Relaxed structures from a DFT study of an O vacancy holding one H in amorphous In-Sb oxide (In:Sb = 5:1)

They can include metastable forms and reference structures, such as a clean host or a free molecule. Learned potentials proposed many of the starting structures, and made any amorphous part.

A periodic cell (In50O100Sb10), relaxed in r2SCAN:
160
Lattice="12.8321 0 0 0 12.8321 0 0 0 12.8321" pbc="T T T"
O 3.128 0.971 0.103
O 8.795 5.516 0.195
O 8.755 9.956 0.361
In 4.667 12.393 0.365
Sb 12.37 12.156 0.542
O 5.581 5.285 0.654
In 2.981 9.676 0.727
O 6.103 10.642 0.669
O 11.664 10.308 0.792
In 5.286 3.093 1.049
O 0.954 3.49 0.963
In 10.427 6.663 1.319
O 12.6 7.279 1.413
O 8.401 12.574 1.421
O 5.766 1.023 1.592
In 11.701 2.847 1.551
O 6.736 7.825 1.568
In 2.032 1.788 1.723
In 0.972 5.552 1.733
In 7.347 5.535 1.812
In 4.71 7.017 1.792
O 3.543 11.38 1.825
O 0.961 12.72 1.782
Sb 8.066 1.644 1.88
In 9.735 10.842 2.041
O 7.116 3.396 2.15
O 11.507 4.89 2.144
O 2.966 6.046 2.144
O 11.175 12.441 2.135
O 3.624 3.057 2.201
O 1.411 9.987 2.216
O 9.785 2.361 2.415
O 10.428 8.7 2.514
In 6.396 9.809 2.541
In 12.501 8.981 2.571
O 4.2 8.983 2.68
O 8.989 6.221 2.913
Sb 2.041 11.693 3.043
O 0.011 2.012 3.137
O 2.925 0.574 3.38
O 5.618 5.752 3.407
O 8.272 10.171 3.407
In 3.652 4.547 3.55
In 5.046 0.678 3.583
O 7.489 1.112 3.685
In 10.299 4.792 3.866
O 5.688 11.46 3.924
In 11.708 0.321 4.031
O 1.456 5.067 3.98
In 9.174 8.202 4.105
O 0.487 11.751 4.273
O 6.026 8.699 4.426
O 5.251 2.519 4.642
Sb 4.276 9.546 4.613
O 2.809 10.789 4.609
In 7.75 12.038 4.626
In 0.616 3.223 4.736
O 0.185 8.609 4.657
O 10.002 12.012 4.708
O 10.697 6.727 4.771
O 2.562 2.785 4.995
O 9.264 3.412 5.041
O 11.734 4.122 5.296
O 3.165 8.151 5.41
In 5.96 6.138 5.461
O 10.543 9.314 5.504
In 7.337 2.596 5.553
O 4.047 4.951 5.611
In 2.225 6.286 5.584
O 7.944 7.408 5.602
O 11.625 1.518 5.762
In 0.847 10.278 5.859
Sb 11.793 7.737 5.989
O 7.186 0.569 6.157
Sb 4.032 2.736 6.233
O 8.211 10.685 6.183
O 7.298 4.772 6.409
In 6.821 9.119 6.399
O 4.877 10.066 6.418
Sb 10.139 11.031 6.444
Sb 10.57 3.077 6.535
O 0.306 6.353 6.458
O 4.05 0.801 6.614
O 12.071 11.366 6.681
In 8.906 6.141 7.004
O 5.521 7.438 7.067
O 5.719 2.832 7.208
O 2.263 10.389 7.329
O 8.888 2.502 7.449
O 10.507 7.393 7.43
O 12.722 8.755 7.435
O 1.276 0.933 7.507
O 10.371 4.752 7.53
O 10.081 12.732 7.485
In 5.91 0.416 7.725
In 12.114 0.42 7.705
O 2.816 6.649 7.664
In 3.603 8.72 7.656
O 2.971 3.324 7.767
In 2.771 12.341 7.83
O 11.893 2.75 8.002
O 9.942 10.192 8.252
O 7.322 8.989 8.404
In 7.096 3.96 8.523
In 0.883 6.944 8.47
In 8.787 0.802 8.786
In 1.13 2.618 8.753
O 7.517 11.886 8.768
O 4.632 12.049 8.753
In 3.357 5.005 8.899
O 8.027 6.059 8.894
In 11.142 8.6 9.005
In 6.258 7.252 9.062
O 6.895 1.701 9.154
O 1.106 4.801 9.184
O 5.423 5.205 9.151
In 11.568 4.663 9.313
Sb 8.31 10.256 9.447
O 1.955 8.474 9.498
O 4.635 8.681 9.599
O 12.419 0.525 9.824
O 12.108 6.793 9.802
O 2.07 11.927 9.784
O 9.313 8.646 10.26
In 5.01 10.847 10.309
O 9.714 1.786 10.361
O 2.191 2.403 10.544
O 12.382 3.145 10.611
In 1.259 10.212 10.582
O 7.311 3.894 10.702
O 10.082 4.971 10.665
O 12.114 9.429 10.698
O 9.215 11.315 10.801
O 3.487 5.669 10.916
O 6.863 10.045 10.887
In 8.922 6.616 10.978
In 3.244 7.719 11.037
Sb 11.435 1.444 11.206
In 6.448 1.87 11.152
O 6.78 7.015 11.202
In 1.89 0.449 11.35
In 5.565 5.075 11.367
In 1.277 3.934 11.621
O 6.071 12.681 11.572
O 4.947 3.076 11.855
In 9.07 3.619 11.87
In 12.696 7.485 11.892
In 10.391 9.788 11.906
O 3.697 10.876 11.88
O 1.677 8.677 12.161
O 0.951 11.499 12.233
O 10.91 12.563 12.162
O 10.598 7.587 12.294
O 0.905 5.772 12.37
In 7.763 11.688 12.416
In 6.501 8.695 12.495
O 0.112 1.181 12.581
O 10.724 2.623 12.624
O 7.875 2.046 12.772
O 4.384 8.169 12.784

A periodic cell (HIn50O99Sb10, charge +1), relaxed in r2SCAN:
160
Lattice="12.8321 0 0 0 12.8321 0 0 0 12.8321" pbc="T T T"
O 7.9 1.071 0.044
O 3.075 0.992 0.054
O 8.851 5.655 0.143
O 8.87 10.306 0.304
Sb 12.377 12.135 0.542
In 4.63 12.446 0.481
O 5.561 5.259 0.701
O 6.17 10.705 0.689
In 2.98 9.684 0.807
O 11.786 10.265 0.759
O 0.901 3.524 0.867
In 5.258 2.973 1.07
In 10.474 6.718 1.289
O 7.394 3.355 1.407
O 12.648 7.233 1.414
O 6.728 7.84 1.448
In 11.713 2.831 1.468
In 1.087 5.535 1.628
In 1.993 1.809 1.666
In 7.39 5.585 1.709
In 4.731 7.014 1.768
O 0.972 12.698 1.752
O 5.643 1.013 1.937
O 3.525 11.44 1.935
Sb 8.171 1.593 1.951
O 3.468 3.257 1.978
O 11.474 4.867 2.065
In 9.766 10.785 2.114
O 11.152 12.39 2.098
O 2.966 6.178 2.273
O 1.433 9.998 2.26
O 8.244 12.521 2.446
O 9.936 2.147 2.542
O 10.467 8.695 2.504
In 12.543 8.96 2.546
In 6.382 9.721 2.51
O 4.227 8.992 2.652
O 9.003 6.216 2.886
O 0.057 2.008 3.076
Sb 1.988 11.729 3.097
O 5.711 5.686 3.409
O 8.259 9.968 3.392
O 2.773 0.664 3.493
In 3.796 4.556 3.507
H 7.522 2.022 3.564
In 10.416 4.848 3.854
In 11.644 0.369 3.963
In 4.853 0.571 3.967
O 1.631 4.867 3.983
O 5.586 11.269 3.97
In 9.19 8.137 4.1
O 0.419 11.768 4.279
O 5.981 8.56 4.449
In 7.778 11.892 4.433
O 4.702 2.685 4.468
O 0.185 8.648 4.647
Sb 4.287 9.564 4.604
O 2.791 10.81 4.649
In 0.64 3.137 4.704
O 10.748 6.747 4.746
O 10.019 11.994 4.697
O 9.356 3.495 5.013
O 11.802 4.142 5.31
O 6.797 0.653 5.44
O 3.179 8.129 5.396
In 6.01 6.213 5.452
O 10.524 9.303 5.519
In 7.509 2.732 5.612
In 2.251 6.233 5.56
O 7.977 7.392 5.646
O 11.695 1.512 5.729
O 4.066 4.929 5.681
In 0.848 10.298 5.872
Sb 11.82 7.767 5.976
O 8.195 10.731 6.123
O 2.038 3.016 6.165
Sb 4.007 2.846 6.3
O 4.07 0.827 6.388
O 0.339 6.382 6.411
In 6.829 9.128 6.377
O 4.881 10.051 6.42
Sb 10.149 11.042 6.434
Sb 10.661 3.052 6.514
O 7.325 4.798 6.469
O 12.078 11.35 6.734
O 5.874 2.734 6.992
In 8.938 6.137 7.066
O 5.529 7.423 7.102
O 8.929 2.336 7.281
O 10.568 7.343 7.437
O 12.724 8.768 7.433
O 2.268 10.342 7.353
In 6.01 0.477 7.495
O 10.117 12.742 7.486
O 10.333 4.65 7.592
In 3.632 8.685 7.648
O 1.326 0.742 7.654
O 2.823 6.617 7.67
In 12.144 0.397 7.795
In 2.891 12.267 7.763
O 11.984 2.705 8.002
O 3.54 3.154 8.185
O 9.883 10.19 8.21
In 1.385 2.698 8.373
In 0.879 6.954 8.438
O 7.321 8.996 8.381
O 7.506 11.954 8.49
In 7.108 3.96 8.574
O 4.773 12.109 8.578
In 8.838 0.744 8.854
In 3.427 5.062 8.948
O 8.042 6.084 8.943
In 11.128 8.634 8.986
O 6.941 1.748 9.095
O 1.111 4.748 9.111
In 6.259 7.277 9.096
O 5.508 5.188 9.226
In 11.601 4.63 9.321
Sb 8.224 10.346 9.377
O 1.928 8.453 9.513
O 4.609 8.683 9.623
O 12.134 6.824 9.796
O 12.417 0.502 9.94
O 2.443 11.814 9.855
O 9.711 1.859 10.322
O 9.293 8.834 10.298
In 4.812 11.049 10.304
O 1.995 2.398 10.419
O 10.104 5.137 10.624
O 12.11 9.543 10.612
In 1.285 10.226 10.567
O 9.072 11.578 10.61
O 7.376 3.816 10.823
O 6.774 10.196 10.813
O 12.143 3.237 10.852
O 3.544 5.688 10.941
In 8.963 6.797 11.001
In 6.518 1.822 11.148
In 3.199 7.726 11.053
In 1.86 0.499 11.229
O 6.786 7.071 11.22
Sb 11.355 1.435 11.261
In 5.59 5.056 11.427
In 1.196 3.953 11.516
O 5.846 12.714 11.518
In 9.172 3.8 11.849
In 10.449 10.066 11.814
O 5.022 3.026 11.867
In 12.694 7.539 11.871
O 3.768 10.833 12.047
O 0.916 11.633 12.105
O 10.894 12.435 12.128
O 1.648 8.747 12.176
O 1.002 5.837 12.273
O 10.623 7.733 12.289
In 7.677 11.82 12.336
In 6.332 8.801 12.383
O 12.746 1.239 12.743
O 10.412 2.461 12.735
O 4.329 8.149 12.797

A periodic cell (HIn50O99Sb10, charge +1), relaxed in HSE06:
160
Lattice="12.8321 0 0 0 12.8321 0 0 0 12.8321" pbc="T T T"
O 3.03 0.976 0.02
O 7.901 1.058 0.075
O 8.866 5.646 0.124
O 8.876 10.301 0.331
In 4.599 12.451 0.444
Sb 12.354 12.146 0.551
O 5.589 5.263 0.704
O 11.776 10.28 0.748
O 6.173 10.688 0.684
In 2.991 9.676 0.796
O 0.902 3.535 0.872
In 5.277 2.969 1.083
In 10.49 6.705 1.292
O 12.661 7.213 1.425
In 11.712 2.839 1.48
O 7.385 3.339 1.468
O 6.723 7.841 1.451
In 1.999 1.799 1.65
In 1.131 5.555 1.557
In 7.414 5.575 1.688
O 0.963 12.69 1.743
In 4.748 7.015 1.777
O 5.577 0.989 1.89
O 3.507 11.428 1.893
Sb 8.21 1.585 1.956
O 3.487 3.231 1.994
O 11.432 4.856 2.073
In 9.771 10.781 2.126
O 11.171 12.357 2.137
O 2.994 6.138 2.221
O 1.427 9.991 2.237
O 9.96 2.118 2.533
O 10.486 8.693 2.511
In 12.551 8.945 2.539
In 6.4 9.735 2.511
O 8.257 12.519 2.459
O 4.241 8.991 2.655
O 9.006 6.224 2.873
O 0.071 2.019 3.083
Sb 1.987 11.711 3.071
O 5.69 5.694 3.434
O 8.273 9.968 3.398
O 2.775 0.632 3.46
H 7.507 1.938 3.537
In 3.805 4.544 3.51
In 4.846 0.568 3.886
In 10.412 4.869 3.869
In 11.663 0.36 3.984
O 1.686 4.893 4.016
O 5.599 11.308 3.959
In 9.201 8.141 4.102
O 0.449 11.776 4.278
O 6.006 8.609 4.434
In 7.785 11.909 4.447
O 4.67 2.636 4.483
Sb 4.3 9.559 4.593
O 2.803 10.782 4.601
In 0.675 3.174 4.676
O 10.762 6.763 4.744
O 0.162 8.685 4.653
O 10.021 12.005 4.73
O 9.363 3.489 5.01
O 11.816 4.124 5.281
O 3.216 8.115 5.38
O 6.839 0.667 5.498
In 6.025 6.179 5.469
O 10.513 9.306 5.54
In 2.28 6.237 5.582
O 7.987 7.378 5.64
O 11.666 1.5 5.738
In 7.545 2.715 5.678
O 4.074 4.898 5.689
In 0.841 10.322 5.867
Sb 11.819 7.787 5.976
O 2.043 2.961 6.145
O 8.195 10.738 6.13
Sb 4.004 2.836 6.31
O 0.359 6.428 6.399
In 6.845 9.119 6.369
O 4.896 10.035 6.399
Sb 10.145 11.044 6.446
O 4.064 0.843 6.487
Sb 10.686 3.055 6.496
O 7.345 4.787 6.486
O 12.069 11.361 6.728
O 5.864 2.759 6.997
In 8.944 6.14 7.081
O 5.553 7.414 7.087
O 8.983 2.332 7.278
O 2.29 10.35 7.307
O 10.575 7.344 7.429
O 12.708 8.782 7.435
In 5.989 0.476 7.519
O 10.124 12.716 7.529
O 10.359 4.659 7.554
In 3.652 8.698 7.62
O 1.309 0.74 7.703
O 2.827 6.639 7.68
In 12.133 0.404 7.81
In 2.873 12.267 7.801
O 11.992 2.716 7.982
O 3.511 3.207 8.172
O 9.872 10.18 8.212
In 1.383 2.712 8.352
In 0.88 6.989 8.425
O 7.31 9.018 8.383
In 7.056 3.99 8.585
O 7.521 11.965 8.551
O 4.764 12.083 8.597
In 8.833 0.778 8.827
O 8.016 6.083 8.928
In 3.406 5.087 8.968
In 11.123 8.636 8.981
O 6.934 1.766 9.089
O 1.088 4.757 9.083
In 6.258 7.29 9.093
O 5.486 5.208 9.247
In 11.61 4.648 9.288
Sb 8.234 10.338 9.39
O 1.912 8.468 9.529
O 4.604 8.675 9.591
O 12.144 6.836 9.775
O 2.381 11.816 9.857
O 12.358 0.519 9.959
O 9.296 8.802 10.287
In 4.857 11.043 10.314
O 9.662 1.822 10.365
O 1.941 2.406 10.414
O 10.093 5.164 10.563
O 12.095 9.527 10.621
In 1.263 10.226 10.59
O 9.09 11.497 10.664
O 12.082 3.241 10.836
O 7.378 3.82 10.819
O 6.777 10.17 10.816
O 3.557 5.729 10.942
In 8.953 6.799 11.001
In 3.212 7.758 11.037
In 1.808 0.503 11.204
In 6.548 1.822 11.153
O 6.789 7.079 11.217
Sb 11.317 1.436 11.288
In 5.582 5.058 11.435
In 1.119 3.923 11.517
O 5.876 12.715 11.527
In 9.201 3.823 11.792
In 12.692 7.538 11.837
In 10.436 10.031 11.832
O 5.063 3.021 11.886
O 3.772 10.824 12.019
O 0.861 11.657 12.088
O 0.961 5.818 12.236
O 1.649 8.741 12.177
O 10.863 12.478 12.173
O 10.637 7.715 12.3
In 6.33 8.792 12.395
In 7.686 11.808 12.362
O 10.406 2.508 12.737
O 12.712 1.257 12.762
O 4.329 8.152 12.797

A periodic cell (In50O100Sb10), relaxed in HSE06:
160
Lattice="12.8321 0 0 0 12.8321 0 0 0 12.8321" pbc="T T T"
O 3.144 0.953 0.092
O 8.808 5.524 0.183
O 8.77 9.957 0.369
In 4.694 12.393 0.369
Sb 12.374 12.145 0.547
O 5.598 5.305 0.652
In 2.956 9.695 0.689
O 6.12 10.643 0.68
O 11.668 10.305 0.767
In 5.295 3.117 1.045
O 0.943 3.452 0.999
In 10.444 6.658 1.323
O 12.626 7.257 1.423
O 8.399 12.59 1.419
O 5.788 1.053 1.58
In 11.664 2.843 1.586
O 6.711 7.841 1.568
In 2.069 1.769 1.711
In 0.993 5.538 1.714
In 7.364 5.547 1.796
In 4.709 7.024 1.778
O 3.543 11.364 1.798
O 0.974 12.719 1.77
Sb 8.051 1.65 1.873
In 9.738 10.833 2.035
O 7.119 3.415 2.122
O 2.981 6.018 2.109
O 3.641 3.058 2.207
O 11.499 4.884 2.164
O 1.4 10.005 2.196
O 11.21 12.379 2.168
O 9.769 2.332 2.388
O 10.455 8.693 2.514
In 12.514 8.969 2.555
In 6.392 9.853 2.564
O 4.17 8.952 2.689
O 9.001 6.228 2.901
Sb 2.063 11.69 3.028
O 12.804 1.994 3.153
O 2.961 0.559 3.345
O 5.604 5.767 3.425
O 8.294 10.15 3.397
In 3.675 4.562 3.536
In 5.082 0.706 3.57
O 7.512 1.159 3.69
In 10.322 4.838 3.9
O 5.789 11.558 3.873
O 1.496 5.048 3.978
In 11.71 0.3 4.056
In 9.184 8.217 4.101
O 0.542 11.793 4.284
O 6.016 8.742 4.411
Sb 4.217 9.433 4.611
O 2.839 10.754 4.563
In 7.761 12.073 4.632
O 5.246 2.503 4.672
In 0.63 3.22 4.696
O 0.148 8.673 4.662
O 9.99 12.018 4.734
O 10.718 6.76 4.766
O 9.281 3.447 5.043
O 2.54 2.75 5.059
O 11.76 4.104 5.293
O 3.118 8.082 5.404
In 5.974 6.108 5.474
O 10.517 9.319 5.532
In 7.36 2.595 5.572
O 4.045 4.919 5.606
In 2.227 6.216 5.624
O 7.951 7.414 5.596
O 11.578 1.499 5.776
In 0.826 10.319 5.855
Sb 11.792 7.774 5.99
O 7.173 0.583 6.173
O 8.194 10.692 6.176
Sb 4.034 2.744 6.25
O 7.313 4.771 6.419
O 0.31 6.4 6.442
In 6.81 9.119 6.389
O 4.831 9.997 6.386
Sb 10.582 3.079 6.524
Sb 10.114 11.034 6.457
O 4.042 0.834 6.693
O 12.043 11.383 6.662
In 8.907 6.148 7.012
O 5.536 7.422 7.048
O 5.724 2.86 7.205
O 2.258 10.413 7.293
O 8.918 2.486 7.424
O 10.52 7.38 7.422
O 12.701 8.771 7.443
O 10.37 4.749 7.514
O 10.067 12.703 7.518
O 1.258 0.92 7.568
In 5.906 0.435 7.744
In 12.09 0.429 7.714
O 2.811 6.649 7.68
In 3.57 8.731 7.668
O 2.998 3.35 7.791
In 2.765 12.345 7.859
O 11.904 2.76 7.98
O 9.918 10.17 8.25
O 7.299 9.018 8.404
In 7.062 3.984 8.531
In 0.872 6.958 8.458
In 1.143 2.646 8.733
O 4.642 12.025 8.742
In 8.785 0.822 8.781
O 7.535 11.894 8.808
In 3.344 5.023 8.933
O 8.012 6.073 8.884
In 11.122 8.588 9.002
O 1.078 4.804 9.14
In 6.255 7.267 9.052
O 6.894 1.712 9.16
O 5.416 5.223 9.158
In 11.566 4.66 9.292
O 1.955 8.493 9.475
Sb 8.311 10.253 9.459
O 4.632 8.696 9.577
O 12.315 0.464 9.822
O 12.117 6.793 9.792
O 2.058 11.91 9.8
O 9.304 8.624 10.257
In 5.032 10.858 10.309
O 9.69 1.766 10.392
O 2.137 2.389 10.557
O 12.345 3.111 10.574
O 10.078 4.979 10.639
In 1.21 10.207 10.567
O 7.324 3.912 10.695
O 12.097 9.411 10.684
O 9.227 11.268 10.826
O 3.522 5.732 10.908
O 6.863 10.04 10.893
In 8.906 6.605 10.972
In 3.261 7.759 11.012
Sb 11.415 1.42 11.21
In 6.483 1.882 11.165
O 6.777 7.033 11.198
In 1.896 0.426 11.359
In 5.575 5.09 11.366
O 6.107 12.696 11.596
In 1.165 3.835 11.676
O 4.986 3.091 11.858
In 9.094 3.623 11.859
In 12.703 7.445 11.874
In 10.391 9.747 11.915
O 3.733 10.89 11.877
O 1.667 8.663 12.13
O 0.942 11.482 12.234
O 10.895 12.592 12.221
O 10.625 7.57 12.302
O 0.858 5.705 12.364
In 7.783 11.68 12.427
O 0.124 1.155 12.537
In 6.482 8.704 12.507
O 10.77 2.654 12.611
O 7.897 2.071 12.773
O 4.366 8.195 12.783

A periodic cell (In50O100Sb10), relaxed in r2SCAN:
160
Lattice="12.8321 0 0 0 12.8321 0 0 0 12.8321" pbc="T T T"
O 8.787 5.52 0.219
In 4.617 12.438 0.33
O 8.746 9.997 0.37
Sb 12.351 12.128 0.562
O 5.58 5.311 0.673
O 6.095 10.69 0.688
In 2.984 9.71 0.757
O 11.674 10.271 0.812
O 0.851 3.471 0.908
In 5.246 3.099 0.987
In 10.426 6.657 1.325
O 12.638 7.232 1.401
O 8.336 12.637 1.494
O 5.666 1.061 1.609
In 1.981 1.779 1.608
In 11.636 2.844 1.555
O 6.726 7.864 1.609
In 1.051 5.501 1.661
In 7.345 5.548 1.835
In 4.713 7.048 1.783
O 0.947 12.699 1.775
Sb 7.997 1.712 1.925
O 3.546 11.452 1.868
O 3.475 3.194 1.985
O 11.499 4.889 2.137
In 9.723 10.83 2.059
O 7.014 3.439 2.206
O 2.965 6.122 2.22
O 1.411 10.007 2.222
O 11.16 12.401 2.17
O 9.711 2.417 2.479
O 10.431 8.671 2.515
In 12.512 8.954 2.539
In 6.349 9.894 2.579
O 4.154 8.998 2.675
O 8.988 6.219 2.936
O 12.802 1.968 3.111
Sb 2.019 11.715 3.067
O 2.8 0.656 3.423
O 8.264 10.171 3.413
In 3.798 4.525 3.494
O 5.62 5.779 3.461
In 4.945 0.693 3.586
O 7.38 1.241 3.763
In 10.345 4.82 3.882
O 5.755 11.593 3.914
O 1.623 4.817 3.963
In 11.688 0.303 4.061
In 9.155 8.209 4.106
O 0.479 11.761 4.3
O 5.986 8.738 4.411
O 4.62 2.598 4.476
O 0.158 8.641 4.64
Sb 4.169 9.409 4.628
O 2.81 10.774 4.609
In 7.744 12.079 4.619
In 0.631 3.086 4.715
O 9.969 12.05 4.732
O 10.672 6.738 4.811
O 9.369 3.429 5.07
O 11.812 4.144 5.278
O 3.105 8.009 5.393
In 5.999 6.123 5.517
O 10.529 9.336 5.507
In 7.561 2.547 5.625
In 2.214 6.09 5.613
O 7.929 7.444 5.62
O 4.061 4.885 5.676
O 11.706 1.529 5.779
In 0.812 10.29 5.875
Sb 11.797 7.768 5.983
O 7.317 0.545 6.239
O 2.035 3.063 6.182
O 8.192 10.696 6.179
Sb 4.012 2.81 6.332
O 7.402 4.826 6.446
O 0.307 6.372 6.428
In 6.788 9.147 6.39
O 4.801 10.006 6.396
Sb 10.115 11.045 6.462
O 4.062 0.839 6.625
Sb 10.694 3.112 6.554
O 12.047 11.377 6.695
O 5.881 2.852 6.912
In 8.959 6.173 7.022
O 5.514 7.44 7.081
O 2.253 10.319 7.316
O 10.526 7.426 7.436
O 12.724 8.761 7.442
O 8.99 2.53 7.453
O 10.092 12.747 7.504
O 1.286 0.767 7.593
O 10.457 4.776 7.55
In 5.909 0.409 7.694
O 2.81 6.59 7.674
In 3.578 8.659 7.68
In 12.117 0.404 7.813
In 2.814 12.25 7.822
O 11.993 2.733 8.032
O 3.542 3.162 8.211
O 9.926 10.205 8.267
In 1.39 2.695 8.389
O 7.29 9.048 8.403
In 7.099 3.999 8.502
In 0.868 6.915 8.456
In 8.755 0.828 8.747
O 4.678 11.972 8.695
O 7.507 11.922 8.787
O 8.078 6.121 8.915
In 3.417 5.055 8.989
In 11.139 8.606 9.018
O 6.843 1.77 9.078
O 1.14 4.748 9.131
In 6.296 7.297 9.082
O 5.494 5.269 9.152
In 11.58 4.609 9.356
O 1.949 8.424 9.51
Sb 8.294 10.287 9.464
O 4.627 8.687 9.608
O 12.115 6.764 9.806
O 2.138 11.829 9.788
O 12.34 0.418 9.935
O 9.307 8.677 10.272
In 4.981 10.835 10.315
O 9.626 1.736 10.394
O 1.995 2.354 10.417
In 1.247 10.173 10.595
O 7.329 3.903 10.679
O 10.075 4.98 10.692
O 12.106 9.412 10.707
O 12.174 3.154 10.771
O 9.191 11.337 10.819
O 6.848 10.069 10.902
O 3.576 5.729 10.958
In 8.941 6.641 10.985
In 6.431 1.902 11.101
In 3.257 7.748 11.073
In 1.744 0.446 11.232
O 6.809 7.056 11.233
Sb 11.337 1.395 11.261
In 5.627 5.12 11.379
In 1.164 3.861 11.549
O 6.065 12.724 11.57
O 4.934 3.124 11.792
In 9.054 3.632 11.888
In 12.702 7.456 11.895
In 10.388 9.82 11.911
O 3.708 10.866 11.915
O 1.674 8.681 12.187
O 0.905 11.504 12.204
O 10.847 12.489 12.227
O 0.966 5.745 12.302
O 10.601 7.598 12.305
In 7.752 11.743 12.448
In 6.529 8.74 12.535
O 0.025 1.162 12.629
O 10.544 2.462 12.724
O 3.042 0.958 12.819
O 7.747 2.137 12.824
O 4.4 8.213 12.805

A periodic cell (HIn50O99Sb10, charge -1), relaxed in r2SCAN:
160
Lattice="12.8321 0 0 0 12.8321 0 0 0 12.8321" pbc="T T T"
O 3.077 0.95 0.101
O 7.905 2.174 0.058
O 8.826 5.565 0.188
O 8.643 9.711 0.268
In 4.627 12.393 0.387
Sb 12.303 12.245 0.529
O 5.593 5.254 0.683
O 6.045 10.569 0.692
In 3.055 9.621 0.765
O 11.54 10.41 0.794
O 1.09 3.565 0.896
In 5.381 3.008 1.174
In 10.47 6.718 1.301
O 12.634 7.427 1.324
O 8.49 12.399 1.283
In 11.898 3.012 1.441
O 6.741 7.766 1.609
O 5.576 0.935 1.711
In 2.057 1.79 1.736
In 0.979 5.661 1.668
In 7.372 5.553 1.813
In 4.715 6.984 1.775
O 3.505 11.367 1.846
O 0.927 12.713 1.775
Sb 8.36 1.829 1.992
In 9.643 10.8 1.967
O 11.715 5.069 2.111
O 2.946 6.058 2.112
O 11.105 12.617 2.092
O 3.643 3.05 2.242
O 1.384 9.966 2.156
O 9.972 3.024 2.342
O 7.142 3.478 2.305
O 10.424 8.719 2.509
In 12.479 9.027 2.603
In 6.355 9.723 2.564
O 4.164 8.918 2.67
O 9.037 6.233 2.89
Sb 1.972 11.644 3.023
O 0.101 2.069 3.084
O 5.558 5.75 3.424
O 8.23 10.099 3.427
H 6.963 0.253 3.549
O 2.826 0.516 3.452
In 3.639 4.575 3.541
In 4.917 0.52 3.666
In 10.306 4.699 3.73
In 11.746 0.34 3.984
O 1.518 5.09 4.035
O 5.406 11.175 3.996
In 9.184 8.169 4.104
O 0.375 11.65 4.206
O 5.947 8.559 4.472
Sb 4.258 9.571 4.614
O 2.68 10.703 4.606
In 7.78 12.006 4.647
O 5.332 2.409 4.676
In 0.657 3.248 4.721
O 0.178 8.565 4.655
O 10.001 12.032 4.714
O 10.675 6.681 4.794
O 2.589 2.738 4.993
O 9.249 3.352 5.037
O 11.723 4.098 5.216
In 5.941 6.203 5.441
O 3.151 8.153 5.445
O 10.552 9.316 5.498
O 4.083 4.891 5.638
In 2.242 6.288 5.617
O 7.951 7.415 5.617
O 11.65 1.512 5.729
In 7.323 2.728 5.715
In 0.85 10.235 5.87
Sb 11.787 7.701 5.986
O 7.278 0.656 6.134
Sb 4.062 2.734 6.222
O 8.208 10.69 6.194
O 7.279 4.812 6.429
In 6.799 9.109 6.392
Sb 10.159 11.036 6.441
Sb 10.592 3.089 6.507
O 0.304 6.328 6.48
O 4.859 10.045 6.451
O 4.112 0.78 6.599
O 12.092 11.356 6.691
In 8.922 6.141 6.992
O 5.522 7.42 7.109
O 5.719 2.849 7.274
O 10.499 7.414 7.436
O 12.732 8.742 7.415
O 2.258 10.385 7.359
O 1.319 0.914 7.484
O 8.919 2.563 7.497
O 10.424 4.777 7.484
O 10.12 12.751 7.49
In 5.975 0.426 7.727
In 12.155 0.425 7.675
O 2.835 6.634 7.68
In 3.613 8.714 7.668
O 2.984 3.292 7.759
In 2.819 12.327 7.83
O 11.923 2.76 7.966
O 9.953 10.209 8.244
O 7.316 9.003 8.393
In 0.898 6.94 8.474
In 7.113 3.994 8.6
O 7.572 11.919 8.744
O 4.692 12.032 8.736
In 8.832 0.838 8.793
In 1.14 2.592 8.76
In 3.379 4.974 8.881
O 8.032 6.055 8.885
In 11.166 8.62 8.994
In 6.269 7.261 9.093
O 6.929 1.706 9.197
O 1.143 4.801 9.173
O 5.422 5.211 9.219
In 11.584 4.68 9.299
Sb 8.309 10.265 9.434
O 1.953 8.454 9.523
O 4.623 8.658 9.621
O 12.535 0.664 9.803
O 12.109 6.799 9.78
O 2.135 11.933 9.799
O 9.319 8.64 10.212
O 9.763 1.849 10.335
In 4.972 10.843 10.331
O 2.242 2.424 10.523
O 12.428 3.23 10.635
O 10.069 4.972 10.622
In 1.315 10.228 10.626
O 7.318 3.9 10.745
O 12.136 9.443 10.698
O 9.217 11.287 10.812
O 3.433 5.582 10.945
O 6.844 10.056 10.855
In 8.942 6.631 10.972
In 3.25 7.671 11.053
Sb 11.479 1.531 11.19
In 6.52 1.855 11.222
O 6.805 7.003 11.21
In 1.855 0.483 11.338
In 5.546 5.024 11.426
In 1.425 4.041 11.555
O 6.048 12.679 11.601
In 9.095 3.673 11.906
In 12.717 7.551 11.867
In 10.366 9.758 11.888
O 3.664 10.861 11.9
O 5.006 3.02 11.966
O 10.928 12.648 12.061
O 10.615 7.585 12.249
O 1.726 8.702 12.168
O 0.851 11.562 12.19
O 0.912 5.84 12.321
In 7.71 11.603 12.412
In 6.614 8.671 12.521
O 0.114 1.263 12.614
O 10.735 2.644 12.636
O 4.435 8.121 12.759
